scission of surface-bound CH2NH2 into surface-bound CH2 and NH2 on Mo(110)
functional: rev-vdW-DF2
remark: not checked against measurements
reaction energy (each species adsorbed separately): -0.90 eV

the reaction CH3CH* + O* → CH2CH* + OH* on Co(0001)
functional: rev-vdW-DF2
remark: not checked against measurements
reaction energy (each species adsorbed separately): 0.18 eV

otherwise clean Si(001)-2×1, reaction Br* + H* → HBr(g) (recombinative desorption) at neighbouring atoms of two dimers in one row (Si-Br and Ge-H), 2.36 nm² cell
functional: RPBE//r2SCAN+rVV10
remark: not checked against measurements; a state with two lone dangling bonds may have a lower, spin-polarized form
reaction energy (to the separated products): 1.55 eV

reaction Ta((CH3)3CN)(N(CH3)2)3(NH2)* → Ta((CH3)3CN)(N(CH3)2)3(NH)* + H* on N-terminated ε-TaN(10-11)
functional: r2SCAN+rVV10//rev-vdW-DF2
remark: this method puts whole depositions too far uphill
reaction energy (each species adsorbed separately): -1.24 eV

organosilica glass (SiCOH) with equimolar CH3 and Si (model composition Si22C22O33H66), reaction Si-CH3 + H2O → Si-OH + CH4 of one molecule with one Si-CH3 bond, at one 1.85 Å bond picked for a low transition state, with the attacked Si bonded to 2 O and 2 C, and the leaving C to 3 H and 1 Si at angles of 111°, 111° and 113° to the bond
functional: r2SCAN+rVV10
remark: this method missed its lab check on reaction energies; the glass is a bond-switching model
reaction energy (from the free gas and the empty glass, with the by-product removed to the gas, negative if favourable): -1.19 eV

the reaction SiHCl* → SiCl* + H* on Ni/Si-terminated NiSi(111)
functional: r2SCAN+rVV10//rev-vdW-DF2
remark: not checked against measurements
reaction energy (each species adsorbed separately): -1.05 eV

bare Pt(111) slab, reaction Hf(NMe2)4 → Hf(NMe2)3* + NMe2* (Hf(NMe2)4 = tetrakis(dimethylamido)hafnium) at a full inhibitor layer of 3-hexyne (bound by hexyne → C6H9* + ½ H2; 3.0 per nm²), less one molecule per cell,, 1.67 nm² cell
functional: r2SCAN+rVV10
remark: not checked against measurements
reaction energy (from the separated reactants to the adsorbed products): 0.38 eV

reaction Al(C2H5)2* + IrCl(CO)3* → Al(C2H5)2Cl* + Ir(CO)3* on the Al/Ir-terminated IrAl(110) surface
functional: r2SCAN+rVV10//rev-vdW-DF2
remark: this method puts whole depositions too far uphill
reaction energy (each species adsorbed separately): -0.68 eV

reaction Ti(N(CH3)2)2Cl* → Ti(N(CH3)2)Cl* + N(CH3)2* on Al-terminated γ-TiAl(110)
functional: optB88-vdW//rev-vdW-DF2
remark: this method puts whole depositions too far uphill
reaction energy (each species adsorbed separately): 0.24 eV

bare Ru(0001) slab, reaction [C2H3O2]* + TiCl4 → Cl* + [C2H3O2]TiCl3* at a full inhibitor layer of acetic acid (bound by AcOH → C2H3O2* + ½ H2; 7.6 per nm²), less one molecule per cell,, 1.57 nm² cell
functional: optB88-vdW//r2SCAN+rVV10
remark: not checked against measurements
reaction energy (from the separated reactants to the adsorbed products): -1.49 eV

conversion of RhF6* + SiH3* to RhF5* + SiH3F* on the Si-terminated (011) slab of RhSi in the MnP structure (unit cell with b < a < c)
functional: RPBE//rev-vdW-DF2
remark: this method puts whole depositions too far uphill
reaction energy (each species adsorbed separately): -1.51 eV

reaction Ti(N(CH3)2)(Cp)* → Ti(Cp)* + N(CH3)2* on Si-terminated C49-TiSi2(021) (axes a < c < b)
functional: r2SCAN+rVV10//rev-vdW-DF2
remark: this method puts whole depositions too far uphill
reaction energy (each species adsorbed separately): -0.88 eV

decomposition of adsorbed (CH3)2NNH2 to adsorbed N(CH3)2 and NH2 over the Mo/N-terminated (001) surface of β-Mo2N
functional: RPBE//rev-vdW-DF2
remark: not checked against measurements
reaction energy (each species adsorbed separately): -1.76 eV

amorphous Al2O3 with 7.2 OH per nm², reaction O-[C6H15Si]* + MoO2Cl2 → O-MoOCl2(O[C6H15Si])* at a full inhibitor layer of butyl(dimethylamino)dimethylsilane (bound by SiMe2(nBu)(NMe2) + H* → SiC6H15* + C2H7N; 2.7 per nm²), less one molecule per cell,, 1.11 nm² cell
functional: ωB97M-V//r2SCAN+rVV10
remark: not checked against measurements; one patch of a glass that a learned potential made; the reference layer relaxed to a lower form; the slab has a lower form
reaction energy (from the separated reactants to the adsorbed products): -1.31 eV

α-cristobalite SiO2(101) with 4.9 single silanols per nm², reaction O-SiH2(NEt2)* + O → O-SiH(NEt2)* + OH (hydrogen abstraction by a radical; following O-H* + SiH2(NEt2)2 → O-SiH2(NEt2)* + HNEt2; the grafted Si is bonded to one O of the surface), 1.63 nm² cell
functional: RPBE//r2SCAN+rVV10
remark: not checked against measurements; the path was followed in a higher electronic state
reaction energy (from the separated reactants to the adsorbed products, before desorption): -6.07 eV
desorption energy of the gaseous product: 5.41 eV

otherwise clean Si(001)-2x1 strained in plane by +3.0%, reaction PH2* → PH* + H* (decomposition of an adsorbed fragment; the group's H moves to a surface Si atom that is two bonds from its site, and its P atom bonds to a surface Si atom that is two bonds from its site) at the two atoms of one dimer (Si-PH2 and Si-H), 2.51 nm² cell
functional: HSE06-D3(BJ)//r2SCAN+rVV10
remark: not checked against measurements; a bare dimer is flat rather than buckled in some state; on this stretched face a flat dimer may be lower
reaction energy (to the product, at the best site found): -0.49 eV

non-crystalline SiO2 with 1 mol of OH per 6 mol of Si (simulation cell Si36O75H6), reaction Si-O + NH3 → Si-NH2 + H-O of one molecule with one Si-O bond, at one 1.64 Å bond picked for a low transition state, with the attacked Si bonded to 4 O, and the leaving O to 2 Si at an angle of 120° to the bond
functional: r2SCAN on r2SCAN+rVV10 geometries
remark: the same calculation in r2SCAN+rVV10 missed its lab check on reaction energies; the glass is a bond-switching model
reaction energy (from the free gas and the empty glass, negative if favourable): 0.20 eV

bond-breaking step that turns adsorbed Hf(NH)Cl3 into adsorbed HfNCl3 plus hydrogen adatom on Hf/N-terminated HfN(100)
functional: r2SCAN+rVV10//rev-vdW-DF2
remark: this method puts whole depositions too far uphill; the program warned about an electronic state
reaction energy (each species adsorbed separately): 0.14 eV

loss of one Cl atom from adsorbed SiClCH3 to the Ni(111) surface, leaving SiCH3* and Cl*
functional: rev-vdW-DF2
remark: not checked against measurements
reaction energy (each species adsorbed separately): -0.50 eV

loss of one H atom from adsorbed CH3OH to the Rh(111) surface, leaving CH2OH* and H*
functional: optB88-vdW//rev-vdW-DF2
remark: not checked against measurements
reaction energy (each species adsorbed separately): -0.04 eV

cyclo[CH2CH2CH2CH2CH2CH2]* → cyclo[CH2CH2CH2CH2CH2CH]* + H* on Ir(111)
functional: optB88-vdW//rev-vdW-DF2
remark: not checked against measurements
reaction energy (each species adsorbed separately): -0.03 eV

the reaction SiBrCl2* → SiCl2* + Br* on Si-terminated Mo5Si3(110)
functional: optB88-vdW//rev-vdW-DF2
remark: not checked against measurements
reaction energy (each species adsorbed separately): -0.98 eV

bare W(110) slab, reaction Hf(NMe2)4 → C8H23HfN4* + H* (by C-H scission; Hf(NMe2)4 = tetrakis(dimethylamido)hafnium) at a full inhibitor layer of (dimethylamino)trimethylsilane (bound by SiMe3(NMe2) → SiC5H14N* + ½ H2; 2.0 per nm²), less one molecule per cell,, 1.48 nm² cell
functional: r2SCAN+rVV10
remark: not checked against measurements
reaction energy (from the separated reactants to the adsorbed products): -2.85 eV

NH2/NH-terminated amorphous Si3N4 (4.3 NH2/nm², 4.3 NH/nm²), reaction [C5HF6O2]* + MoCl5 → Cl* + [C5HF6O2]MoCl4 at a full inhibitor layer of hexafluoroacetylacetone (enol) (bound by Hhfac + NH2* → C5HO2F6* + NH3; 1.7 per nm²), less one molecule per cell,, 1.16 nm² cell
functional: optB88-vdW//r2SCAN+rVV10
remark: not checked against measurements; its edge-sharing tetrahedra may be unusually reactive; one patch of a glass that a learned potential made; other bonds change too; the slab has a lower form
reaction energy (from the separated reactants to the adsorbed products): -1.35 eV
reaction energy (from the separated reactants to the separated products): -0.12 eV

amorphous La2Si2O7, reaction La-O + HF → La-F + H-O of one molecule with one La-O bond, at one 2.38 Å bond picked for a low transition state, with the attacked La bonded to 6 O, and the leaving O to 1 Si and 2 La at angles of 105° and 138° to the bond
functional: PBE0-D3(BJ) on r2SCAN+rVV10 geometries
remark: the same calculation in r2SCAN+rVV10 missed its lab check on reaction energies; a learned potential made the glass; other bonds change too; the search is unsure in glasses with a metal; the molecule falls apart with no barrier; the attacked bond doesn't fully break
reaction energy (from the free gas and the empty glass, negative if favourable): -1.64 eV

β-Ga2O3(010) slab with a fluorinated surface holding 11.6 F per nm², ligand transfer F* + TiCl4 → Cl* + TiFCl3, which hands Cl to a top Ga atom (originally bonded to 3 F and 2 O; already with 1 Cl in place of as many F), 1.37 nm² cell
functional: ωB97M-V//r2SCAN+rVV10
remark: not checked against measurements; the ligand ends on another atom; the surface is metastable, as it has a lower form
reaction energy (from the separated reactants to the separated products): -0.61 eV
desorption energy of the gaseous product: 0.84 eV

the reaction CuH* → Cu* + H* on Cu(111)
functional: rev-vdW-DF2
remark: this method puts whole depositions too far uphill
reaction energy (each species adsorbed separately): -0.23 eV

reaction Ta(N(CH3)2)5* → Ta(CH3NCH2)(N(CH3)2)4* + H* on Si-terminated TaSi2(10-12)
functional: optB88-vdW//rev-vdW-DF2
remark: this method puts whole depositions too far uphill
reaction energy (each species adsorbed separately): -0.30 eV

H-covered Ge(001)-2×1 with one C atom in place of the first atom's dimer partner, reaction H* + H* → H2(g) (recombinative desorption) at neighbouring atoms of two dimers in one row (Ge-H and Ge-H), 2.56 nm² cell
functional: rev-vdW-DF2//r2SCAN+rVV10
remark: not checked against measurements
reaction energy (to the separated products): 1.14 eV
reaction energy (to the adsorbed products, before desorption): 1.08 eV
desorption energy of the gaseous product: 0.06 eV

CH3F_ads → CH3_ads + F_ads on silicon-terminated NiSi2(111)
functional: r2SCAN+rVV10//rev-vdW-DF2
remark: not checked against measurements
reaction energy (each species adsorbed separately): -3.06 eV

the reaction CH3CH(CH3)NC(CH3)NC(CH)CH3* → CH3CH(CH3)NCCH3* + CH3C(CH)N* on Al/Ni-terminated NiAl(110)
functional: RPBE//rev-vdW-DF2
remark: not checked against measurements
reaction energy (each species adsorbed separately): 0.16 eV

amorphous HfO2 with 6.7×10¹⁴ OH/cm², reaction OH* + benzotriazole → C6H4N3* + H2O, 1.19 nm² cell
functional: rev-vdW-DF2//r2SCAN+rVV10
remark: not checked against measurements; one patch of a glass that a learned potential made
reaction energy (from the separated reactants to the separated products, with the surface annealed): -0.07 eV